Calculated properties

formula; symmetry; theory; result
(0 0 1) Li3TaS4 surface; I-42m; r²SCAN+rVV10; "ionisation potential from a semi-local functional 6.93 eV; semilocal EA 4.38 eV"
(1 0 1) ZrVP surface; Pnma; DFT-r2SCAN; E_vac − EF 3.48 eV